Calculated properties

Formula & Space group & Functional & Remark & Result \\
\hline
WSSe on MoTe2 & - & r2SCAN+rVV10 with HSE06 band edges & this method failed a lab check: barrier for holes & hole barrier from the lower sheet into the upper 0.160 eV \\
La$_2$Zr$_2$Cu$_2$O (lanthanum zirconium copper oxide) & I4/mmm & BEEF-vdW & - & energy of formation -0.90 eV/atom \\
TaO$_2$(110) (P4$_2$/mnm)/CdS(10-10) (P6$_3$mc) & - & r2SCAN+rVV10 & this method failed a lab check: work of separation & work of separation 1.09 J/m² \\
MgBr$_2$(0001) (P-3m1)/NiCl$_2$(0001) (R-3m) & - & r2SCAN+rVV10 & - & work of separation 0.175 J/m²; shortest distance across 3.59 Å; interface dipole 0.0243 eV \\
Mo$_2$C(101) covered by RuAl(110) & - & r2SCAN+rVV10 & - & work of separation 4.23 J/m²; work of adhesion (at most twice the metal's surface energy) 4.23 J/m²; contact angle 55.6 degrees; spacing 1.71 Å \\
Fm-3m Ag(100) on C2/c NdB3O6(10-1) & - & r2SCAN+rVV10 & this method failed a lab check: work of separation & work of separation 0.591 J/m² \\
ErSi–BP(110) interface & - & DFT (r2SCAN) & - & interface energy 0.0164 J/m² \\
amorphous La0.6P0.4O1.16N0.5 on 4H-SiC & - & r2SCAN with hybrid band edges & a learned potential made the glass & hole barrier 0.633 eV \\
Fe(100) (Im-3m)/SrZrO$_3$(010) (Pnma) & - & r2SCAN+rVV10 & this method failed a lab check: work of separation & work of separation 2.07 J/m² \\
Ba$_3$V$_2$O$_8$(0001) (R-3m)/Ba$_3$As$_2$O$_8$(0001) (R-3m) interface & - & r2SCAN+rVV10 with HSE06 band edges & - & valence offset (film less substrate) 0.226 eV; conduction offset (film less substrate) -0.702 eV \\
P41212 SiO2(101) on Pna21 ZnGeN2(010) & - & r2SCAN+rVV10 with HSE06 band edges & - & valence offset (film less substrate) -1.81 eV; conduction offset (film less substrate) 2.48 eV \\
P63mc AlN(10-10) on P4/mmm Ca3BN3(110), fit 2 & - & r2SCAN+rVV10 & - & work of separation 1.42 J/m²; shortest distance across 2.07 Å; interface dipole 1.65 eV \\
PbF$_2$(110) (Fm-3m)/BaTiO$_3$(010) (Amm2) interface & - & r2SCAN+rVV10 with HSE06 band edges & - & valence offset (film less substrate) -0.391 eV; conduction offset (film less substrate) 1.52 eV \\
SrSb$_2$O$_6$(10-11) (P-31m)/Bi$_2$O$_2$Se(112) (I4/mmm) interface & - & r2SCAN+rVV10 with HSE06 band edges & - & valence offset (film less substrate) -2.62 eV; conduction offset (film less substrate) 1.29 eV \\
GaSb(110) (F-43m) with a V(110) (Im-3m) overlayer & - & r2SCAN+rVV10 with HSE06 band edges & this method failed a lab check: a barrier's change between two metals on one substrate & electron barrier 0.262 eV; hole barrier 0.352 eV \\
AlN(11-20) (P6$_3$mc) with a Gd$_2$BiO$_2$(101) (I4/mmm) overlayer & - & r2SCAN+rVV10 with HSE06 band edges & this method failed a lab check: a barrier's change between two metals on one substrate; 4f levels left out & electron barrier 2.56 eV; hole barrier 3.08 eV \\
Pt$_2$Si(101) (I4/mmm)/Er$_2$O$_2$Se(01-11) (P-3m1) & - & r2SCAN+rVV10 & this method failed a lab check: work of separation & work of separation 1.12 J/m² \\
SrF$_2$(110) (Fm-3m)/PbTiO$_3$(100) (P4mm) interface & - & r2SCAN+rVV10 with HSE06 band edges & - & valence offset (film less substrate) -3.26 eV; conduction offset (film less substrate) 2.95 eV \\
Pr$_3$Ir$_7$Ga$_2$ intermetallic & R-3m & DFT (r2SCAN) & - & energy of formation -0.74 eV/atom \\
TaN(10-10) (P-62m)/BN(111)B (F-43m), lattice match 3 & - & r2SCAN+rVV10 & - & shortest distance across 1.37 Å \\
TiN(001) on La2SiO5(100) (X1 oxyorthosilicate structure) & - & r2SCAN+rVV10 & - & spacing 2.15 Å \\
AlN(10-10) (P6$_3$mc) with a Zr$_3$AlN(001) (Cmcm) overlayer & - & r2SCAN+rVV10 with HSE06 band edges & this method failed a lab check: a barrier's change between two metals on one substrate & electron barrier 2.46 eV; hole barrier 3.19 eV \\
Ar(100) (Fm-3m)/C(100) (Fd-3m) & - & r2SCAN+rVV10 & - & work of separation 0.231 J/m²; shortest distance across 3.37 Å; interface dipole -0.283 eV \\
Co(10-11) (P6$_3$/mmc)/Th$_3$P$_4$(110) (I-43d) & - & r2SCAN+rVV10 & - & shortest distance across 2.20 Å; interface dipole 0.769 eV \\